{"formula": "amorphous SiO₂ with 4.1 OH/nm²", "case": "reaction OH* + BuSH → SBu* + H2O (BuSH = butanethiol), 10 Pa gas pressure, 1.45 nm² cell", "xc": "transition-state theory on ωB97M-V//r2SCAN+rVV10", "remark": "r2SCAN+rVV10 missed its lab check on sticking probabilities; one patch of a glass that a learned potential made; the slab has a lower form", "Arrhenius activation energy of the reaction from the adsorbed state at 250 °C [eV]": 1.65, "log10 of the first-order rate constant for reaction of the adsorbed species, in s⁻¹, at 250 °C": -4.0, "log kb (base 10, backward reaction, s⁻¹) at 250 °C": 7.3, "log10 γ (γ = reaction probability per collision) at 250 °C": -13.5}
{"formula": "amorphous Si₃N₄ with surface densities of 4.3 NH₂ and 4.3 NH per nm²", "case": "reaction N-H* + RuCp2 → N-Ru(C5H5)* + CpH (RuCp2 = bis(cyclopentadienyl)ruthenium) at a full inhibitor layer of acetic acid (bound by AcOH + NH2* → C2H3O2* + NH3; 4.3 per nm²), 10 Pa gas pressure, 1.16 nm² cell", "xc": "transition-state theory on HSE06-D3(BJ)//r2SCAN+rVV10", "remark": "not checked against measurements; its edge-sharing tetrahedra may be unusually reactive; one patch of a glass that a learned potential made; the slab has a lower form; with estimated vibrations", "Arrhenius activation energy of the reaction from the adsorbed state at 250 °C [eV]": 3.49, "log10 of the first-order rate constant for reaction of the adsorbed species, in s⁻¹, at 250 °C": -21.9, "log kb (base 10, backward reaction, s⁻¹) at 250 °C": 4.9, "Arrhenius desorption energy E_des of the gaseous product, T = 250 °C [eV]": 1.08, "log10[k_des(product) (s⁻¹)] at 250 °C": 8.0, "log10 γ (γ = reaction probability per collision) at 250 °C": -31.5}
{"formula": "bare Ru(0001)", "case": "reaction Ru(tmm)(CO)3 → C7H5O3Ru* + H* (by C-H scission; Ru(tmm)(CO)3 = tricarbonyl(trimethylenemethane)ruthenium) at a full inhibitor layer of 1,3-dimethylimidazol-2-ylidene (bound by IMe → C5H7N2* + ½ H2; 3.8 per nm²), less one molecule per cell,, 1.57 nm² cell, gas at 10 Pa", "xc": "transition-state theory on r2SCAN+rVV10", "remark": "not checked against measurements; from a constrained structure, not a true saddle; the top may be a constrained point on the way into the layer; with estimated vibrations", "Arrhenius activation energy of the reaction from the adsorbed state at 250 °C [eV]": 0.73, "log10(A / s⁻¹) for the reaction from the adsorbed state at 250 °C": 12.5, "log10 of the first-order rate constant for reaction of the adsorbed species, in s⁻¹, at 250 °C": 5.4, "log kb (base 10, backward reaction, s⁻¹) at 250 °C": 2.7, "log10 γ (γ = reaction probability per collision) at 250 °C": -4.9}